| Formula | Space group | System | Theory | Remark | Result |
|---|---|---|---|---|---|
| amorphous InGaZnO4 of low density (5.24 g/cm³) | - | O atom (bonded to 1 In and 2 Ga; 3.04 Å from the defect) at interstitial H (charge -1; as a hydroxyl; nearest metals Ga at 2.3 Å, Zn at 2.6 Å, Ga at 2.7 Å, Ga at 3.0 Å and In at 3.6 Å) | r2SCAN | such values missed their lab check; a learned potential made the glass; metals trap two of the electrons, and in HSE06 such forms are almost never as stable as charge +1 | ¹⁷O quadrupole coupling constant (C_Q) 5.09 MHz; electric field gradient asymmetry parameter 0.38 |
| adsorbed layer of H atoms on Ir(111) | - | A = 1.03 nm² | optB88-vdW//rev-vdW-DF2 | - | adsorbate formation energy averaged over the layer, 1.0 nm⁻², with the chemical potential set by H₂(g) -0.47 eV; adsorbate formation energy averaged over the layer, 3.9 nm⁻², with the chemical potential set by H₂(g) -0.46 eV; adsorbate formation energy averaged over the layer, 5.8 nm⁻², with the chemical potential set by H₂(g) -0.45 eV; adsorbate formation energy averaged over the layer, 7.8 nm⁻², with the chemical potential set by H₂(g) -0.44 eV; adsorbate formation energy averaged over the layer, 9.7 nm⁻², with the chemical potential set by H₂(g) -0.43 eV; adsorbate formation energy averaged over the layer, 11.6 nm⁻², with the chemical potential set by H₂(g) -0.42 eV |
| reaction Rh(EtCp)(CO)2(g) → Rh(s) + cyclo[C(CHCH3)CHCHCHCH](g) + 2 CO(g) + 1/2 H2(g) | - | - | RPBE//rev-vdW-DF2 | this method missed its lab check, putting depositions too far uphill | ΔE_elec of reaction 2.40 eV; Gibbs reaction energy at 200 °C, all gases at 1 bar each 0.40 eV; Gibbs reaction energy at 300 °C, all gases at 1 bar each 0.04 eV; Gibbs reaction energy at 400 °C, all gases at 1 bar each -0.32 eV |
| amorphous In-Zn-O with In:Zn = 1:3 | - | O atom (bonded to 2 In and 2 Zn at 1.95 to 2.22 Å), pristine structure from quench run 1 | r²SCAN with semicore states | such values missed their lab check; a learned potential made the glass | ¹⁷O quadrupole coupling constant (C_Q) -1.77 MHz |
| reactant complex of the gas-phase reaction HfCpCl3 + C6H5OH → Hf(OC6H5)CpCl2 + HCl | - | singlet; second reactant: a molecular model of a phenolic hydroxyl; surface modeled: an oxidised carbon mask, or a resist | PBE0-D3(BJ)//ωB97X-D3(BJ) | not checked against measurements | relative enthalpy at 298 K (vs. separated reactants) -32.4 kJ mol⁻¹ |
| cubic W | Im3̄m | Nb on a lattice site (Nb_W) | r2SCAN | - | Ω_rel (supercell size: 216 sites) 1.7 Å3; nearest defect atom–W distance 2.76 Å; net atomic charge of the Nb defect atom from Bader analysis 0.85 e |
| ZrIr | Cmcm | (010) top surface, current in that plane and perpendicular to [100], single crystal with fully diffuse surfaces | r²SCAN + a Boltzmann size-effect model | not checked against measurements; its bulk resistivity comes from a calculation that missed its lab check | resistivity of a 5 nm wide square wire at 295 K 47.7 μΩ·cm; resistivity of a 10 nm wide square wire at 295 K 31.4 μΩ·cm; resistivity of a 20 nm wide square wire at 295 K 22.9 μΩ·cm |
| beta-Si3N4 | P63/m | C on N's site next to a vacancy of N, in its lowest form at each charge | r2SCAN | not checked against measurements | relaxation volume ΔV_rel of the +2 charge state, Fermi energy at the valence band edge 9.0 Å3; V_rel (q = +2, EF = CBM) 13.6 Å3; change in formation energy per unit tensile biaxial strain in the (001) plane for charge state +2 with the Fermi level at the valence band maximum -342 meV/%; dE_f/dε for uniaxial stress ∥ [100] (ε > 0 in tension, q = +2, EF = E_VBM, min. over orientations) -156 meV/%; maximum strain derivative of the defect formation energy over orientations, uniaxial tension along [100], charge state +2, Fermi level at the VBM -64 meV/% |
| C14 YOs2 | P63/mmc | r2SCAN structure | LAK | - | product of bulk resistivity and electron mean free path for current along a, with constant mean free path 12.7 ×10⁻¹⁶ Ω m²; ρ₀λ product along c (constant mean free path approximation) 8.03 ×10⁻¹⁶ Ω m²; ρ·λ (constant-MFP model, with ρ taken as 3/Tr σ) 10.6 ×10⁻¹⁶ Ω m² |
| bond scission in SiClI₂* yielding SiI₂* + Cl* on Si-terminated TiSi(210) (axes chosen so that b < c < a) | - | - | harmonic transition-state theory on RPBE//rev-vdW-DF2 | a bond is so stretched that an adsorbate may be little more than its pieces; only an estimate, as no saddle converged | log10(k_rev/s⁻¹) at 300 °C, per site at unit coverages 10.4 |
| gas-phase abstraction Ru(cymene)(tmm) + OH → Ru(cyclo[C(CH(CH3)2)CHCHC(CH2)CHCH])(tmm) + H2O | - | cymene: p-cymene, tmm: trimethylenemethane | transition-state theory with Eckart tunneling on ωB97M-V//ωB97X-D3(BJ) | not checked against measurements; overstated, as the saddle lies below the reactants | log10 per-collision reaction probability (HPL, 100 °C) -0.3; log10 per-collision reaction probability (HPL, 200 °C) -1.1; log10 per-collision reaction probability (HPL, 300 °C) -1.7; log10 per-collision reaction probability (HPL, 400 °C) -2.1 |
| Hf-substituted rutile TiO₂ (1 Hf_Ti per 8-f.u. cell) | - | (101) film coherently strained to SnO₂, space group P1, axes of the ideal rutile cell, single domain at 0 K and constant strain | r²SCAN+rVV10 with PBEsol's Born charges and ε∞ | this method missed its lab check; for one orientation of the dopants; the cell is polar, so this may be a frozen ferroelectric's response; undoped rutile TiO2 comes out much too soft | isotropic average of the static dielectric tensor 127; static dielectric constant perpendicular to the film 143; static dielectric tensor component εaa 97.1; static dielectric constant along b 103; static k value in the c direction 182 |